Compound, Case, Functional, Ionization energy [eV], measured
B1 lead monotelluride, "(110) facet, 9.1 Å slab", PBE, 4.8, PbTe (Fm-3m): ionisation energy = 5 eV (photoemission threshold)